an O vacancy near the interface of HfO2/SiO2 on Si0.75Ge0.25(001) strained to Si, 2.6 Å into the amorphous SiO2 from interface 1, the upper (001) face of Si0.75Ge0.25 against SiO2, total charge 0, reaction: among the atoms of Si-Si + HF, a step that breaks F-H and forms Hf-O, O-Hf, Si-H and Si-F by HISS + transition-state theory with a kT/h prefactor (remark: one path at one site in one model; a more direct path may be much lower; not checked against measurements) → log10 of the ZPE-corrected reverse rate constant in s⁻¹ at 125 °C -47.8, log10 of the ZPE-corrected reverse rate constant in s⁻¹ at 400 °C -22.8
regular O atom near the interface of SiO2 on Si0.75Ge0.25(001) strained to Si, 0.5 Å into the amorphous SiO2 from interface 1, total charge +1, reaction: H in a bond of the channel → H on the interface's O by HSE06 + transition-state theory with a kT/h prefactor (remark: one path at one site in one model; not checked against measurements) → log10 of the ZPE-corrected reverse rate constant in s⁻¹ at 125 °C -2.0, log10 of the ZPE-corrected reverse rate constant in s⁻¹ at 400 °C 4.3
Ge dangling bond back-bonded to two Ge and one O near the GeO2/Ge(001) interface, 0.9 Å into the Ge from interface 1, total charge 0, reaction: Ge-H + NH3 → Ge-NH2 + H2 by RPBE + transition-state theory with a kT/h prefactor (remark: one path at one site in one model; the bonds that change differ from those named; an end point may not be fully relaxed; may include a change elsewhere in the stack; more than one step, with one saddle converged; not checked against measurements) → log10 of the ZPE-corrected reverse rate constant in s⁻¹ at 125 °C -8.8, log10 of the ZPE-corrected reverse rate constant in s⁻¹ at 400 °C 0.3
regular O atom near the interface of SiO2 on Si0.5Ge0.5(001) strained to Si, 0.5 Å into the amorphous SiO2 from interface 1, total charge +1, reaction: H in a bond of the channel → H on the interface's O by HSE06 + transition-state theory with a kT/h prefactor (remark: one path at one site in one model; not checked against measurements) → log10 of the ZPE-corrected reverse rate constant in s⁻¹ at 125 °C -1.9, log10 of the ZPE-corrected reverse rate constant in s⁻¹ at 400 °C 4.4
dangling bond on a Ge atom back-bonded to two Ge and one Si, near the interface between SiO2 and unstrained Si0.25Ge0.75(001), 0.5 Å into the Si0.25Ge0.75 from interface 2, total charge -1, reaction: Ge-H + H in a bond of the channel → bare Ge + H2 by HISS + transition-state theory with a kT/h prefactor (remark: one path at one site in one model; the bonds that change differ from those named; the products have a lower arrangement; the same calculation in HSE06 missed its lab check) → log10 of the ZPE-corrected reverse rate constant in s⁻¹ at 125 °C 7.7, log10 of the ZPE-corrected reverse rate constant in s⁻¹ at 400 °C 10.1
a Si dangling bond (backed by three O) near the interface of SiO2 on Si(001) (model 4), 3.8 Å into the amorphous SiO2 from interface 1, total charge +1, reaction: Si-H + H on an anion → bare Si + H2 by r2SCAN + transition-state theory with a kT/h prefactor (remark: one path at one site in one model; the bonds that change differ from those named; the same calculation in HSE06 missed its lab check) → log10 of the ZPE-corrected reverse rate constant in s⁻¹ at 125 °C 2.5, log10 of the ZPE-corrected reverse rate constant in s⁻¹ at 400 °C 7.0
O vacancy near the amorphous HfO2/amorphous SiO2 interface, 5.6 Å into the amorphous HfO2 from interface 2, total charge +1, reaction: H in the O vacancy → the vacancy + H on a nearby anion by HSE06 + transition-state theory with a kT/h prefactor (remark: one path at one site in one model; the products have a lower arrangement; not checked against measurements) → log10 of the ZPE-corrected reverse rate constant in s⁻¹ at 125 °C 7.5, log10 of the ZPE-corrected reverse rate constant in s⁻¹ at 400 °C 10.0
O vacancy near the amorphous HfO2/amorphous InGaZn4O7 interface, 0.2 Å into the amorphous HfO2 from interface 1, total charge +2, reaction: H in the O vacancy + H on a nearby anion → the vacancy + H2 by HSE06 + transition-state theory with a kT/h prefactor (remark: one path at one site in one model; the vacancy has moved by the end; may include a change elsewhere in the stack; not checked against measurements) → log10 of the ZPE-corrected reverse rate constant in s⁻¹ at 125 °C -1.8, log10 of the ZPE-corrected reverse rate constant in s⁻¹ at 400 °C 4.4
In dangling bond on an In atom backed by two As and two O, near the interface of Al2O3 with In-terminated InAs(001), 1.0 Å into the InAs from interface 1, the upper cation-terminated (001) face of InAs against Al2O3, total charge 0, reaction: In• + HF → In-F + H by LC-ωPBE + transition-state theory with a kT/h prefactor (remark: one path at one site in one model; the released atom ends up bonded, not free; an end point may not be fully relaxed; may include a change elsewhere in the stack; a carrier stays in the bands, so the reacting atoms have another charge; not checked against measurements) → log10 of the ZPE-corrected reverse rate constant in s⁻¹ at 125 °C 7.8, log10 of the ZPE-corrected reverse rate constant in s⁻¹ at 400 °C 10.1
native O atom near the a-Al2O3/SnO(001) interface, 3.8 Å into the amorphous Al2O3 from interface 1, total charge +1, reaction: O-H → H on another O, sought towards the channel's middle by HSE06+D3(BJ) + transition-state theory with a kT/h prefactor (remark: one path at one site in one model; not checked against measurements) → log10 of the ZPE-corrected reverse rate constant in s⁻¹ at 125 °C -12.2, log10 of the ZPE-corrected reverse rate constant in s⁻¹ at 400 °C -1.7
silicon dangling bond with two silicon back bonds and one oxygen back bond near the interface of lanthanum-doped HfO2 on SiO2/Si(001), 0.5 Å into the Si from interface 1, the upper (001) face of Si against SiO2, total charge +1, reaction: Si-H → bare Si + H in a nearby bond by HISS + transition-state theory with a kT/h prefactor (remark: one path at one site in one model; the same calculation in HSE06 missed its lab check) → log10 of the ZPE-corrected reverse rate constant in s⁻¹ at 125 °C 5.1, log10 of the ZPE-corrected reverse rate constant in s⁻¹ at 400 °C 8.5
regular O atom near the interface of amorphous SiO2 on rutile SnO2(101), 0.3 Å into the rutile SnO2 from interface 1, total charge +1, reaction: O-H → H on another O, sought towards the channel's middle by HSE06 + transition-state theory with a kT/h prefactor (remark: one path at one site in one model; not checked against measurements) → log10 of the ZPE-corrected reverse rate constant in s⁻¹ at 125 °C -0.4, log10 of the ZPE-corrected reverse rate constant in s⁻¹ at 400 °C 5.3
V_O near the amorphous-Al2O3/ZnO(11-20) interface, 2.1 Å into the amorphous Al2O3 from interface 1, total charge +2, reaction: H in the O vacancy + H on a nearby anion → the vacancy + H2 by r2SCAN + transition-state theory with a kT/h prefactor (remark: one path at one site in one model; only one step of a longer route, starting from an intermediate; not checked against measurements) → log10 of the ZPE-corrected reverse rate constant in s⁻¹ at 125 °C 8.5, log10 of the ZPE-corrected reverse rate constant in s⁻¹ at 400 °C 10.5
a C dangling bond (backed by three Si) near the interface of SiO2 on the polar faces of 4H-SiC, 0.8 Å into the 4H-SiC from interface 2, the C face, (000-1), of 4H-SiC against SiO2, total charge 0, reaction: C-H + HCl → C-Cl + H2 by r2SCAN + transition-state theory with a kT/h prefactor (remark: one path at one site in one model; an end point may not be fully relaxed; the products have a lower arrangement; not checked against measurements) → log10 of the ZPE-corrected reverse rate constant in s⁻¹ at 125 °C -2.4, log10 of the ZPE-corrected reverse rate constant in s⁻¹ at 400 °C 4.1
Si dangling bond back-bonded to two Si and one O near the Al2O3/Si(001) interface, 0.6 Å into the Si from interface 2, the lower (001) face of Si against Al2O3, total charge 0, reaction: Si• + NH3 → Si-NH2 + H by HISS + transition-state theory with a kT/h prefactor (remark: one path at one site in one model; the bonds that change differ from those named; the released atom ends up bonded, not free; not checked against measurements) → log10 of the ZPE-corrected reverse rate constant in s⁻¹ at 125 °C -0.9, log10 of the ZPE-corrected reverse rate constant in s⁻¹ at 400 °C 5.0
threefold-coordinated Si with back bonds to one Ge, one O and one Si near the interface of HfO2/SiO2 on Si-strained Si0.5Ge0.5(001), 0.4 Å into the Si0.5Ge0.5 from interface 4, the lower (001) face of Si0.5Ge0.5 against SiO2, total charge 0, reaction: Si-H + H2O → Si-OH + H2 by r2SCAN + transition-state theory with a kT/h prefactor (remark: one path at one site in one model; the products have a lower arrangement; not checked against measurements) → log10 of the ZPE-corrected reverse rate constant in s⁻¹ at 125 °C -4.9, log10 of the ZPE-corrected reverse rate constant in s⁻¹ at 400 °C 2.6